DFT-r2SCAN gives AcNiO3 in Pm-3m (no spin) a calculated energy band gap of 0.00 eV.

DFT-r2SCAN predicts that AlNb3O6 in P6_3/mcm, hexagonal has a D_calc of 6.11 g/cm³, an energy above the convex hull of competing phases of 54 meV per atom and an energy of cohesion of 6.71 eV atom⁻¹.

DFT-r2SCAN predicts that Mg2TaO4 in P1 (no spin) has a D_calc of 6.17 g/cm³ and an energy of cohesion of 6.16 eV atom⁻¹.

DFT-r2SCAN gives Ba2CuTe3 in P1, triclinic a net magnetization of 0.00 Bohr magnetons per atom.

DFT-r2SCAN gives barium carbonate in P-62m, hexagonal an ε_elec from r2SCAN of 2.95.

DFT-r2SCAN predicts that the PdTiO4(213) surface in I-4m2, tetragonal has an E_surf of 1.09 J m⁻².

r2SCAN+rVV10 predicts that UReO6 in P21/c has a mean atomic volume of 15.7 Å^3/atom.

DFT-HSE06 predicts that HfTa3WB5O20 in I4_1md, tetragonal has a calculated energy band gap of 3.67 eV.

r2SCAN+rVV10 predicts that C3H in R-3m, rhombohedral has a net magnetization of 0.00 Bohr magnetons per atom.

DFT-r2SCAN predicts that LiNiCr4S8 in F-43m has a rigidity modulus of 38 GPa and a modulus of elasticity of 98 GPa.

DFT-r2SCAN gives Mg4HfN4 in R-3m, rhombohedral a D_calc of 5.40 g/cm³, an energy above the convex hull of competing phases of 115 meV per atom and an energy of cohesion of 4.74 eV atom⁻¹.

r2SCAN+U predicts that cobalt metaborate in P1, triclinic (remark: the magnetic order is undecided) has a maximum local moment m_max of 2.60 μB, a saturation magnetisation μ_0M_s of 0.00 T and an energetic preference for ferromagnetism over the lowest-lying alternative ordering of -1 meV per magnetic atom.